Relaxed structures from a DFT study of these cases:
- tricarbonyl(cycloheptatriene)molybdenum adsorbed on a full inhibitor layer of ethanol (bound by EtOH → C2H5O* + ½ H2; 6.7 per nm²) on bare W(110)
- the reaction Mo(cht)(CO)3 → C10H7MoO3* + H* (by C-H scission; Mo(cht)(CO)3 = tricarbonyl(cycloheptatriene)molybdenum) at a full inhibitor layer of ethanol (bound by EtOH → C2H5O* + ½ H2; 6.7 per nm²) on bare W(110)
- the reaction Mo(cht)(CO)3 → Mo(cht)(CO)2* + CO* (Mo(cht)(CO)3 = tricarbonyl(cycloheptatriene)molybdenum) at a full inhibitor layer of ethanol (bound by EtOH → C2H5O* + ½ H2; 6.7 per nm²) on bare W(110)
- the reaction [C2H5O]* + Mo(cht)(CO)3 → [C2H5O]Mo(cht)(CO)2* + CO (Mo(cht)(CO)3 = tricarbonyl(cycloheptatriene)molybdenum) at a full inhibitor layer of ethanol (bound by EtOH → C2H5O* + ½ H2; 6.7 per nm²) on bare W(110)
- tricarbonyl(cycloheptatriene)molybdenum adsorbed on a full inhibitor layer of ethanol (bound by EtOH → C2H5O* + ½ H2; 6.7 per nm²), less one molecule per cell, on bare W(110)
- the reaction Mo(cht)(CO)3 → C10H7MoO3* + H* (by C-H scission; Mo(cht)(CO)3 = tricarbonyl(cycloheptatriene)molybdenum) at a full inhibitor layer of ethanol (bound by EtOH → C2H5O* + ½ H2; 6.7 per nm²), less one molecule per cell, on bare W(110)
- the reaction [C2H5O]* + Mo(cht)(CO)3 → [C2H5O]Mo(cht)(CO)2* + CO (Mo(cht)(CO)3 = tricarbonyl(cycloheptatriene)molybdenum) at a full inhibitor layer of ethanol (bound by EtOH → C2H5O* + ½ H2; 6.7 per nm²), less one molecule per cell, on bare W(110)
- the reaction Mo(cht)(CO)3 → Mo(cht)(CO)2* + CO* (Mo(cht)(CO)3 = tricarbonyl(cycloheptatriene)molybdenum) at a full inhibitor layer of ethanol (bound by EtOH → C2H5O* + ½ H2; 6.7 per nm²), less one molecule per cell, on bare W(110)

They can include metastable forms and reference structures, such as a clean host or a free molecule. Learned potentials proposed many of the starting structures, and made any amorphous part.

A slab (C30H58MoO13W84), relaxed in r2SCAN+rVV10 with the first 42 atoms held:
186
Lattice="12.9382 0 0 -5.9863 11.47 0 0 0 30" pbc="T T F"
W 3.862 0.273 6
W 11.586 0.819 6
W 6.373 1.365 6
W 1.159 1.912 6
W 8.883 2.458 6
W 3.669 3.004 6
W -1.545 3.55 6
W 6.179 4.096 6
W 0.965 4.643 6
W 8.69 5.189 6
W 3.476 5.735 6
W -1.738 6.281 6
W 5.986 6.827 6
W 0.772 7.374 6
W 8.497 7.92 6
W 3.283 8.466 6
W -1.931 9.012 6
W 5.793 9.558 6
W 0.579 10.104 6
W -4.635 10.651 6
W 3.09 11.197 6
W 0 0 8.235
W 7.724 0.546 8.235
W 2.51 1.092 8.235
W 10.235 1.639 8.235
W 5.021 2.185 8.235
W -0.193 2.731 8.235
W 7.531 3.277 8.235
W 2.317 3.823 8.235
W 10.042 4.37 8.235
W 4.828 4.916 8.235
W -0.386 5.462 8.235
W 7.338 6.008 8.235
W 2.124 6.554 8.235
W -3.09 7.101 8.235
W 4.635 7.647 8.235
W -0.579 8.193 8.235
W 7.145 8.739 8.235
W 1.931 9.285 8.235
W -3.283 9.832 8.235
W 4.441 10.378 8.235
W -0.772 10.924 8.235
W 6.198 4.139 10.445
W 3.861 0.272 10.49
W 11.578 0.811 10.485
W 6.37 1.394 10.467
W 1.158 1.912 10.477
W 8.902 2.468 10.464
W 3.667 3.015 10.507
W -1.55 3.54 10.483
W 0.96 4.639 10.472
W 8.697 5.191 10.498
W 3.48 5.75 10.478
W -1.731 6.285 10.461
W 5.991 6.826 10.463
W 0.759 7.378 10.465
W 8.494 7.888 10.497
W 3.281 8.465 10.458
W -1.941 9.011 10.482
W 5.779 9.53 10.501
W 0.562 10.094 10.457
W -4.63 10.644 10.465
W 3.09 11.194 10.461
W 7.697 0.526 12.51
W 0.06 0.056 12.63
W 5.141 2.223 12.649
W -0.282 2.693 12.625
W 10.045 4.389 12.619
W 4.899 4.956 12.592
W 2.188 6.5 12.56
W 7.094 8.722 12.592
W 1.893 9.334 12.64
W 2.419 1.023 12.652
W 10.235 1.626 12.742
W 7.592 3.264 12.726
W 2.354 3.762 12.72
W -0.353 5.457 12.655
W -3.05 7.108 12.667
W -0.52 8.141 12.66
W -3.195 9.842 12.669
W 4.311 10.385 12.666
W -0.825 10.957 12.669
W 4.604 7.715 12.826
W 7.328 6.04 12.91
O 3.202 5.159 14.062
O 0.025 4.096 14.222
O 6.664 10.121 14.15
O 5.107 0.896 14.273
O 2.611 2.342 14.283
C 8.73 2.937 14.337
O -3.296 8.426 14.337
O 0.79 8.713 14.329
O 10.156 0.135 14.374
O 4.409 7.944 14.741
O 7.418 6.199 14.803
H 2.222 11.061 14.86
H 1.07 6.801 15.046
H 6.976 1.191 15.103
H -1.83 4.157 15.146
H -1.5 9.068 15.121
H 0.934 1.632 15.236
H -4.634 10.793 15.184
C 1.349 7.827 15.32
H 2.433 7.917 15.257
C 3.238 11.029 15.297
C 5.943 1.007 15.426
C -0.779 4.006 15.423
C -2.337 8.427 15.416
H 3.494 9.967 15.37
C 7.385 10.238 15.397
C 1.882 2.114 15.505
O 9.119 2.778 15.506
C 3.289 5.147 15.503
H -1.96 7.403 15.512
H 5.402 4.704 15.575
H 4.341 3.299 15.652
H 7.683 9.232 15.695
H 0.107 10.371 15.651
H -0.687 2.99 15.799
H 9.178 6.059 15.846
H 3.371 6.184 15.808
H 6.07 8.331 15.841
H 3.023 0.363 15.934
H 2.346 4.755 15.875
H 5.508 6.691 15.901
C 5.174 7.722 15.904
H 5.64 1.906 15.967
H 1.64 3.072 15.961
C 4.457 4.328 15.98
H 8.074 4.699 16.019
C 8.119 5.789 15.958
H -0.532 6.035 16.036
H 12.225 0.439 16.092
C -0.15 11.235 16.264
C -0.348 5.036 16.428
C 6.55 10.924 16.44
C 2.67 1.253 16.456
C 9.202 0.144 16.696
H 0.708 4.946 16.679
C 0.9 8.133 16.733
C -2.897 8.884 16.744
H -3.257 9.911 16.709
H 5.658 10.343 16.669
H -1.156 11.099 16.66
H 8.391 0.878 16.786
H -0.183 8.169 16.827
H 3.538 1.776 16.858
H 10.183 0.567 16.951
H 4.501 4.355 17.074
H -3.698 8.236 17.088
H 1.313 9.076 17.091
H 0.539 11.275 17.107
C 7.542 6.39 17.229
H 7.433 7.471 17.151
C 4.428 8.034 17.191
H 4.001 9.036 17.183
H 2.032 0.965 17.293
H -0.906 4.927 17.35
H 1.259 7.338 17.391
H 3.618 7.331 17.392
H 2.995 10.842 17.433
H 7.124 11.048 17.361
H 6.559 5.975 17.454
H -2.103 8.836 17.493
Mo 9.549 2.617 17.712
C 11.39 2.405 17.905
H 5.714 2.009 18.007
H 5.127 7.98 18.029
O -0.4 2.272 18.147
H 8.202 6.181 18.066
C 9.937 4.391 18.276
H 6.638 4.16 18.507
O -2.688 5.441 18.691
C 6.5 2.079 18.754
C 6.991 3.297 19.06
C 6.923 0.847 19.385
H 6.198 0.043 19.459
C 9.349 1.499 19.68
C 8.199 0.607 19.768
H 10.287 1.022 19.948
C 9.27 2.904 19.935
H 2.434 11.08 20.144
C 7.921 3.521 20.219
H 10.115 3.356 20.447
H 8.041 4.591 20.398
H 7.488 3.075 21.126

A slab (C28H53MoO12W84), relaxed in r2SCAN+rVV10 with the first 42 atoms held:
178
Lattice="12.9382 0 0 -5.9863 11.47 0 0 0 30" pbc="T T F"
W 3.862 0.273 6
W 11.586 0.819 6
W 6.373 1.365 6
W 1.159 1.912 6
W 8.883 2.458 6
W 3.669 3.004 6
W -1.545 3.55 6
W 6.179 4.096 6
W 0.965 4.643 6
W 8.69 5.189 6
W 3.476 5.735 6
W -1.738 6.281 6
W 5.986 6.827 6
W 0.772 7.374 6
W 8.497 7.92 6
W 3.283 8.466 6
W -1.931 9.012 6
W 5.793 9.558 6
W 0.579 10.104 6
W -4.635 10.651 6
W 3.09 11.197 6
W 0 0 8.235
W 7.724 0.546 8.235
W 2.51 1.092 8.235
W 10.235 1.639 8.235
W 5.021 2.185 8.235
W -0.193 2.731 8.235
W 7.531 3.277 8.235
W 2.317 3.823 8.235
W 10.042 4.37 8.235
W 4.828 4.916 8.235
W -0.386 5.462 8.235
W 7.338 6.008 8.235
W 2.124 6.554 8.235
W -3.09 7.101 8.235
W 4.635 7.647 8.235
W -0.579 8.193 8.235
W 7.145 8.739 8.235
W 1.931 9.285 8.235
W -3.283 9.832 8.235
W 4.441 10.378 8.235
W -0.772 10.924 8.235
W 3.283 8.478 10.44
W 3.863 0.283 10.491
W 11.586 0.816 10.468
W 6.379 1.385 10.475
W 1.16 1.917 10.475
W 8.885 2.471 10.455
W 3.672 3.022 10.491
W -1.539 3.55 10.465
W 6.187 4.096 10.482
W 0.969 4.661 10.468
W 8.698 5.186 10.472
W 3.494 5.762 10.479
W -1.726 6.31 10.475
W 5.998 6.832 10.455
W 0.781 7.388 10.467
W 8.508 7.92 10.493
W -1.92 9.024 10.502
W 5.773 9.533 10.505
W 0.564 10.096 10.479
W -4.642 10.653 10.476
W 3.089 11.198 10.473
W 7.762 0.609 12.55
W 2.453 1.066 12.602
W -0.21 2.686 12.603
W 10.111 4.357 12.57
W 4.817 4.967 12.567
W 2.181 6.578 12.557
W -3.067 7.035 12.645
W 7.142 8.631 12.585
W 4.351 10.346 12.613
W -0.812 11.018 12.636
W 0.068 0.065 12.694
W 10.292 1.669 12.668
W 5.082 2.262 12.749
W 7.51 3.294 12.707
W 2.362 3.923 12.725
W -0.308 5.493 12.657
W 7.415 6.022 12.685
W -0.538 8.141 12.74
W 1.899 9.353 12.662
W -3.196 9.9 12.708
W 4.657 7.706 12.902
O 3.193 2.381 14.046
O 0.462 3.996 14.116
O -2.344 8.425 14.106
O -5.142 9.941 14.068
O 10.914 0.164 14.19
O 5.369 0.782 14.331
O 7.357 4.66 14.357
O 0.718 8.888 14.367
O 4.626 7.623 14.818
H 7.258 0.139 14.892
H 1.667 7.166 15.028
H 9.242 4.782 15.202
C 6.446 0.801 15.269
H 6.842 1.818 15.322
H 5.285 5.756 15.38
C 1.19 8.077 15.444
C 7.445 9.701 15.449
H 3.299 11.282 15.382
C 10.346 0.047 15.509
C 3.161 2.188 15.482
C 0.012 3.772 15.472
H -1.072 3.935 15.468
C 8.183 4.922 15.485
C -2.182 8.563 15.543
H 6.372 9.489 15.471
H 3.486 1.165 15.665
H 10.107 2.166 15.746
H 0.186 2.715 15.696
H 8.058 5.982 15.737
H -1.501 6.536 15.669
H -1.255 9.119 15.685
H 2.121 2.281 15.795
H 5.086 3.078 15.834
C 4.737 6.619 15.792
H 7.96 8.789 15.762
H 3.066 9.056 15.752
H 0.388 0.319 15.907
H 3.742 4.204 15.906
H -3.003 9.178 15.912
H 3.72 6.275 16.034
H 0.327 7.751 16.03
H 4.831 10.665 16.01
C 4.05 3.192 16.162
C -2.149 7.219 16.223
C 10.51 1.317 16.307
H 0.48 5.714 16.269
H -3.142 6.781 16.272
C 2.164 8.825 16.317
C -5.128 10.885 16.303
H -4.05 11.05 16.319
H 1.787 4.537 16.434
H 11.555 1.519 16.541
H 7.998 3.007 16.467
C 0.706 4.668 16.463
C 6.002 0.316 16.629
H -0.385 10.775 16.572
C 7.82 4.063 16.674
H 1.713 9.738 16.704
H 6.468 7.386 16.828
H 6.772 4.197 16.949
C 5.431 7.131 17.036
H 5.24 0.972 17.051
H 9.959 1.227 17.248
H 3.996 3.061 17.244
H -1.77 7.329 17.241
H 2.438 8.201 17.172
H 6.854 0.304 17.314
H -5.467 10.727 17.33
H 4.927 8.021 17.42
H 8.438 4.35 17.529
H 0.357 4.423 17.47
H 5.422 6.365 17.816
O 8.432 8.134 18.245
O 3.027 0.877 18.437
O -0.192 9.056 18.589
C -3.834 8.774 18.938
C -2.886 11.392 19.093
C -1.143 9.332 19.195
Mo -2.747 9.795 20.218
H 7.222 10.001 21.325
H -3.082 6.91 21.492
H 1.608 0.446 21.669
C -4.724 9.834 21.727
C -3.109 7.939 21.83
H -0.998 7.948 21.886
C -3.938 10.956 21.916
H 7.719 7.787 21.986
C -1.887 8.549 22.047
C 8.502 8.473 22.307
C -1.635 9.932 22.308
C -2.549 11.004 22.25
H 3.863 0.523 22.365
H -0.598 10.204 22.462
H 8.467 8.502 23.405

A slab (C28H53MoO12W84), relaxed in r2SCAN+rVV10 with the first 42 atoms held:
178
Lattice="12.9382 0 0 -5.9863 11.47 0 0 0 30" pbc="T T F"
W 3.862 0.273 6
W 11.586 0.819 6
W 6.373 1.365 6
W 1.159 1.912 6
W 8.883 2.458 6
W 3.669 3.004 6
W -1.545 3.55 6
W 6.179 4.096 6
W 0.965 4.643 6
W 8.69 5.189 6
W 3.476 5.735 6
W -1.738 6.281 6
W 5.986 6.827 6
W 0.772 7.374 6
W 8.497 7.92 6
W 3.283 8.466 6
W -1.931 9.012 6
W 5.793 9.558 6
W 0.579 10.104 6
W -4.635 10.651 6
W 3.09 11.197 6
W 0 0 8.235
W 7.724 0.546 8.235
W 2.51 1.092 8.235
W 10.235 1.639 8.235
W 5.021 2.185 8.235
W -0.193 2.731 8.235
W 7.531 3.277 8.235
W 2.317 3.823 8.235
W 10.042 4.37 8.235
W 4.828 4.916 8.235
W -0.386 5.462 8.235
W 7.338 6.008 8.235
W 2.124 6.554 8.235
W -3.09 7.101 8.235
W 4.635 7.647 8.235
W -0.579 8.193 8.235
W 7.145 8.739 8.235
W 1.931 9.285 8.235
W -3.283 9.832 8.235
W 4.441 10.378 8.235
W -0.772 10.924 8.235
W 3.284 8.473 10.441
W 3.865 0.289 10.495
W 11.586 0.821 10.472
W 6.368 1.372 10.465
W 1.161 1.92 10.475
W 8.894 2.481 10.457
W 3.674 3.028 10.505
W -1.53 3.56 10.463
W 6.18 4.093 10.483
W 0.972 4.664 10.467
W 8.709 5.195 10.472
W 3.497 5.762 10.481
W -1.727 6.305 10.478
W 5.999 6.828 10.458
W 0.784 7.386 10.468
W 8.51 7.925 10.489
W -1.92 9.028 10.502
W 5.777 9.531 10.506
W 0.563 10.092 10.48
W -4.644 10.66 10.472
W 3.089 11.195 10.463
W 7.775 0.591 12.549
W 2.445 1.087 12.601
W -0.215 2.715 12.595
W 7.508 3.224 12.631
W 10.074 4.391 12.639
W 4.859 4.974 12.6
W 2.191 6.581 12.552
W -3.043 7.1 12.631
W 7.156 8.626 12.585
W 4.353 10.335 12.6
W 0.06 0.078 12.711
W 10.296 1.651 12.656
W 2.366 3.935 12.718
W -0.35 5.502 12.657
W 7.416 6.035 12.659
W -0.525 8.143 12.74
W 1.905 9.367 12.662
W -3.215 9.934 12.698
W -0.802 11.036 12.652
W 5.103 2.259 12.792
W 4.658 7.705 12.929
O 3.175 2.405 14.051
O 0.435 4.023 14.118
O 8.393 4.459 14.086
O -2.318 8.475 14.088
O -5.122 9.936 14.061
O 10.99 0.143 14.154
O 5.32 0.78 14.378
O 0.707 8.894 14.365
O 4.576 7.713 14.846
H 1.689 7.193 15.034
H 7.168 0.144 15.056
H 3.368 11.354 15.349
C 6.331 0.786 15.389
H -1.133 3.95 15.425
C 1.15 8.072 15.44
C 7.483 9.703 15.446
H 6.721 1.806 15.487
C 3.053 2.218 15.479
C -0.049 3.802 15.464
C 8.602 4.19 15.487
H 5.178 5.878 15.521
C -2.25 8.588 15.531
H 6.411 9.498 15.481
C 4.449 11.467 15.484
H 8.652 3.104 15.598
H 3.352 1.19 15.683
H 2 2.327 15.728
H 0.13 2.752 15.709
H 9.579 4.61 15.749
H 0.501 0.331 15.848
H 10.477 2.106 15.845
H -1.809 6.51 15.841
H 7.995 8.787 15.757
H -1.259 8.977 15.763
H -2.973 9.342 15.835
H 3.682 4.224 15.904
C 4.629 6.761 15.874
H -3.523 6.917 15.949
H 2.948 9.14 15.877
H 4.83 10.537 15.914
H 4.966 3.026 16.023
H 0.267 7.684 15.959
H 6.549 4.339 16.092
H 7.435 5.864 16.141
H 3.6 6.431 16.09
C 3.91 3.207 16.222
H 0.348 5.757 16.248
C -2.516 7.264 16.193
C 7.512 4.792 16.328
C -5.076 10.89 16.288
C 10.733 1.183 16.368
C 2.033 8.842 16.388
H -3.995 11.014 16.357
H 1.682 4.616 16.464
C 0.597 4.721 16.464
H -0.603 10.745 16.607
C 5.79 0.281 16.708
H 11.778 1.233 16.67
H 1.517 9.725 16.766
H 6.303 7.608 16.951
H 5.003 0.929 17.096
C 5.263 7.331 17.127
H 2.301 8.211 17.24
H 10.124 1.113 17.274
H 3.725 3.119 17.296
H -2.429 7.371 17.277
H -5.473 10.774 17.298
H 6.595 0.254 17.448
H 7.729 4.636 17.388
H 0.233 4.471 17.463
H 4.73 8.22 17.467
H 5.241 6.59 17.931
O 1.297 2.012 18.213
O -2.541 9.866 18.428
C 1.473 1.271 19.091
C -3.155 10.447 19.224
O 6.169 9.921 19.632
C 7.128 10.489 19.946
Mo -4.2 11.46 20.533
H 3.454 2.387 21.669
H 4.636 0.356 21.785
H 1.114 2.69 21.765
C 3.586 0.305 22.047
C 2.877 1.523 21.977
H -2.25 9.656 22.023
C 1.47 1.728 22.12
C -2.925 10.467 22.278
H -0.519 1.108 22.404
C 0.516 0.805 22.507
H -4.461 9.068 22.61
C -4.216 10.124 22.634
C -5.19 11.042 23.328
H 6.812 10.505 23.476
H -4.822 11.316 24.327

A slab (C28H53MoO12W84), relaxed in r2SCAN+rVV10 with the first 42 atoms held:
178
Lattice="12.9382 0 0 -5.9863 11.47 0 0 0 30" pbc="T T F"
W 3.862 0.273 6
W 11.586 0.819 6
W 6.373 1.365 6
W 1.159 1.912 6
W 8.883 2.458 6
W 3.669 3.004 6
W -1.545 3.55 6
W 6.179 4.096 6
W 0.965 4.643 6
W 8.69 5.189 6
W 3.476 5.735 6
W -1.738 6.281 6
W 5.986 6.827 6
W 0.772 7.374 6
W 8.497 7.92 6
W 3.283 8.466 6
W -1.931 9.012 6
W 5.793 9.558 6
W 0.579 10.104 6
W -4.635 10.651 6
W 3.09 11.197 6
W 0 0 8.235
W 7.724 0.546 8.235
W 2.51 1.092 8.235
W 10.235 1.639 8.235
W 5.021 2.185 8.235
W -0.193 2.731 8.235
W 7.531 3.277 8.235
W 2.317 3.823 8.235
W 10.042 4.37 8.235
W 4.828 4.916 8.235
W -0.386 5.462 8.235
W 7.338 6.008 8.235
W 2.124 6.554 8.235
W -3.09 7.101 8.235
W 4.635 7.647 8.235
W -0.579 8.193 8.235
W 7.145 8.739 8.235
W 1.931 9.285 8.235
W -3.283 9.832 8.235
W 4.441 10.378 8.235
W -0.772 10.924 8.235
W 6.347 1.371 10.428
W 8.522 7.918 10.438
W 5.805 9.539 10.424
W 3.068 11.213 10.433
W 3.859 0.269 10.472
W 11.583 0.804 10.489
W 1.142 1.901 10.503
W 8.893 2.477 10.479
W 3.652 3.015 10.47
W 6.174 4.099 10.452
W 0.962 4.641 10.498
W 8.719 5.195 10.485
W 3.474 5.756 10.473
W -1.732 6.254 10.494
W 6 6.833 10.469
W 0.78 7.381 10.493
W 3.283 8.465 10.499
W -1.923 8.991 10.472
W 0.583 10.09 10.514
W -4.643 10.634 10.454
W -1.546 3.531 10.554
W 7.33 5.999 12.542
W 7.756 0.596 12.573
W 5.066 2.126 12.627
W 7.437 3.221 12.59
W 4.867 4.831 12.621
W -0.598 8.11 12.647
W -3.28 9.887 12.567
W 4.428 10.372 12.556
W 0.004 0.007 12.701
W 2.386 1.025 12.653
W -0.256 2.665 12.723
W 2.474 3.853 12.67
W -0.251 5.486 12.705
W 2.168 6.473 12.669
W -3.081 7.085 12.727
W 4.63 7.673 12.725
W 7.122 8.708 12.65
W -0.864 10.955 12.672
W 10.188 1.675 12.811
W 9.964 4.432 12.803
W 1.834 9.381 12.789
C 9.37 0.014 14.057
O 6.553 4.831 14.134
O -4.114 8.704 14.064
C 5.895 9.871 14.134
O 2.667 2.425 14.187
O 5.006 0.851 14.308
O -0.246 4.057 14.321
O 3.321 7.216 14.308
O 0.359 8.988 14.308
O 2.104 10.957 14.316
O 9.841 3.025 14.406
O 5.936 8.481 14.364
O 9.797 5.956 14.492
H 6.851 1.42 15.002
H 4.316 5.593 15.034
H 7.912 3.158 15.125
H 0.687 7.162 15.16
H -2.278 7.672 15.215
Mo 5.108 11.329 15.194
C 5.854 1.243 15.398
H 8.752 1.642 15.436
C 8.872 2.724 15.424
C 6.882 5.427 15.422
H -1.287 6.266 15.368
C 3.859 6.511 15.433
H 6.559 6.472 15.391
C -4.287 9.103 15.447
H -3.252 10.974 15.422
H 1.161 2.023 15.514
C 2.08 2.614 15.479
H 1.815 3.665 15.525
H 7.969 5.413 15.486
C -2.314 6.613 15.476
C 0.813 8.209 15.454
H 1.873 8.406 15.549
H 7.707 9.639 15.48
C -0.816 3.877 15.637
H -1.832 4.245 15.6
H -2.193 9.613 15.7
H 5.471 2.195 15.765
H -0.875 2.8 15.806
H 4.637 7.144 15.865
C -3.182 10.006 15.925
H 1.989 5.657 15.954
H 8.556 8.191 16.034
H 0.305 10.752 16.008
C 4.02 10.129 16.188
H 0.638 0.237 16.385
C 5.929 0.194 16.466
H 3.362 1.235 16.527
H 5.183 4.627 16.506
C 2.83 6.127 16.458
C 3.014 2.261 16.607
H 3.876 2.926 16.622
C 6.263 4.706 16.598
H 0.011 5.622 16.642
H 6.668 3.705 16.725
H -0.92 8.698 16.687
C 9.232 3.16 16.822
C -0.107 4.551 16.794
C 0.139 8.475 16.785
O 3.344 9.356 16.755
H 6.485 9.637 16.832
C -2.805 6.477 16.909
H 4.972 0.002 16.953
C 12.662 0.295 16.97
H 0.864 4.137 17.042
H 9.179 4.234 16.957
H 9.046 6.501 16.969
H 2.482 6.979 17.038
H -3.274 10.157 17.005
H 10.216 2.797 17.118
H 6.656 0.495 17.227
H 3.261 5.401 17.153
C 5.998 10.532 17.212
H 0.616 9.286 17.33
H -2.459 5.565 17.386
H 0.228 7.577 17.4
H 8.514 2.697 17.503
H 6.482 5.273 17.508
H -2.424 7.315 17.495
H 2.494 2.37 17.562
H 0.45 2.151 17.701
H -0.74 4.407 17.672
C -0.343 1.429 17.855
H 4.998 9.254 18.604
C 5.376 10.275 18.575
C 11.699 1.766 18.826
C 4.298 11.218 19.013
C 10.497 1.061 19.19
H 3.328 10.796 19.248
H -1.074 2.719 19.322
H 6.205 10.336 19.297
H 9.702 1.659 19.631

A slab (C18H45O9W84), relaxed in r2SCAN+rVV10 with the first 42 atoms held:
156
Lattice="12.9382 0 0 -5.9863 11.47 0 0 0 25" pbc="T T F"
W 3.862 0.273 6
W 11.586 0.819 6
W 6.373 1.365 6
W 1.159 1.912 6
W 8.883 2.458 6
W 3.669 3.004 6
W -1.545 3.55 6
W 6.179 4.096 6
W 0.965 4.643 6
W 8.69 5.189 6
W 3.476 5.735 6
W -1.738 6.281 6
W 5.986 6.827 6
W 0.772 7.374 6
W 8.497 7.92 6
W 3.283 8.466 6
W -1.931 9.012 6
W 5.793 9.558 6
W 0.579 10.104 6
W -4.635 10.651 6
W 3.09 11.197 6
W 0 0 8.235
W 7.724 0.546 8.235
W 2.51 1.092 8.235
W 10.235 1.639 8.235
W 5.021 2.185 8.235
W -0.193 2.731 8.235
W 7.531 3.277 8.235
W 2.317 3.823 8.235
W 10.042 4.37 8.235
W 4.828 4.916 8.235
W -0.386 5.462 8.235
W 7.338 6.008 8.235
W 2.124 6.554 8.235
W -3.09 7.101 8.235
W 4.635 7.647 8.235
W -0.579 8.193 8.235
W 7.145 8.739 8.235
W 1.931 9.285 8.235
W -3.283 9.832 8.235
W 4.441 10.378 8.235
W -0.772 10.924 8.235
W 8.885 2.458 10.449
W 3.871 0.283 10.478
W 11.58 0.816 10.473
W 6.362 1.375 10.474
W 1.157 1.914 10.461
W 3.672 3.026 10.5
W -1.542 3.543 10.476
W 6.171 4.089 10.484
W 0.964 4.647 10.479
W 8.701 5.184 10.466
W 3.49 5.765 10.471
W -1.723 6.295 10.488
W 5.991 6.83 10.466
W 0.774 7.371 10.482
W 8.51 7.929 10.467
W 3.288 8.474 10.469
W -1.924 9.012 10.499
W 5.769 9.534 10.507
W 0.571 10.075 10.474
W -4.645 10.653 10.452
W 3.09 11.185 10.482
W 7.702 0.574 12.526
W 0.087 0.033 12.628
W 2.459 1.057 12.582
W -0.248 2.667 12.638
W 2.447 3.867 12.64
W 10.028 4.354 12.571
W 4.872 4.915 12.63
W 7.418 6.088 12.599
W 2.159 6.516 12.566
W 7.125 8.687 12.613
W -3.195 9.877 12.628
W 10.266 1.644 12.704
W 7.494 3.245 12.651
W -0.317 5.441 12.716
W -3.093 7.036 12.653
W -0.544 8.125 12.743
W 1.87 9.318 12.697
W 4.322 10.382 12.669
W -0.801 10.995 12.66
W 5.073 2.143 12.819
W 4.645 7.706 12.887
O 2.987 2.399 14.114
O 6.66 4.823 14.059
O -2.428 8.458 14.091
O 7.489 10.034 14.189
O -0.097 3.967 14.315
O 10.381 0.312 14.369
O 5.123 0.707 14.42
O 0.541 8.906 14.403
O 4.87 7.453 14.802
H 10.965 3.688 15.144
H 1.377 1.869 15.24
H 2.677 11.024 15.217
H 1.5 7.302 15.282
C 9.406 0.336 15.42
H 8.893 1.304 15.377
C 2.432 2.097 15.413
H 5.828 9.799 15.371
H 0.608 11.145 15.398
C 6.03 0.603 15.521
H 6.738 1.439 15.478
C -0.913 3.711 15.459
C 6.905 5.061 15.461
C 0.707 8.024 15.516
C -2.633 8.701 15.504
C 6.916 9.841 15.487
H 6.856 6.142 15.618
H -0.21 7.439 15.627
H -3.254 9.597 15.582
H 7.921 4.707 15.666
H 8.688 7.316 15.687
H 2.929 1.189 15.76
H -0.673 2.704 15.824
H 3.416 8.501 15.779
H 2.264 4.173 15.914
H 3.336 6.742 15.943
C 4.026 7.6 15.912
H -1.657 8.933 15.934
H 7.244 8.864 15.852
H 5.832 3.295 16.022
H -0.011 0.434 16.058
H 4.882 4.788 16.051
H -0.942 5.733 16.139
H -2.686 6.625 16.092
C -3.295 7.525 16.172
C 5.858 4.356 16.274
C 2.578 3.238 16.386
C -5.618 10.949 16.428
C -0.696 4.749 16.533
H -4.533 11.018 16.521
H 3.598 3.35 16.743
H 1.843 9.454 16.682
C 10.02 0.143 16.788
C 5.29 0.588 16.841
C 0.991 8.782 16.795
H 0.338 4.769 16.875
H 4.499 10.632 16.887
H -1.427 11.246 16.866
H 10.768 0.909 16.995
H 4.766 1.527 17.025
H 0.131 9.378 17.105
H 1.934 3.05 17.249
H -3.469 7.745 17.229
C 4.794 7.673 17.221
H 6.058 4.459 17.344
H 5.45 8.542 17.256
H -1.347 4.546 17.388
H 5.402 6.781 17.373
H 6.9 10.772 17.421
H 9.234 0.22 17.545
H 1.22 8.073 17.596
H 6.002 0.433 17.656
H 4.088 7.748 18.053
